Calculated properties

Formula & Space group & Theory & Result \\
\hline
Y3Fe4Si4 & No. 217 & DFT (r2SCAN) & AFM ordering temperature (T_N) 671 K; magnetic transition temperature (MFA) 828 K; Weiss temperature θ_W -262 K; spin-wave bandwidth 291 meV; maximum spin wave speed c_max 81 km s⁻¹ \\
MoFeAl & No. 107 & DFT (r2SCAN) & AFM ordering temperature (T_N) 425 K; magnetic transition temperature (MFA) 681 K; Weiss temperature θ_W -410 K; spin-wave bandwidth 325 meV; maximum spin wave speed c_max 99 km s⁻¹ \\
Sr2Fe(BO3)2 & No. 12 & r²SCAN+U & AFM ordering temperature (T_N) 7.3 K; magnetic transition temperature (MFA) 24 K; Weiss temperature θ_W -29 K \\
NiAl2GeO6 & No. 146 & r²SCAN+U & AFM ordering temperature (T_N) 3.0 K; magnetic transition temperature (MFA) 4.1 K; Weiss temperature θ_W 1.3 K; spin-wave bandwidth 1.6 meV; maximum spin wave speed c_max 0.24 km s⁻¹ \\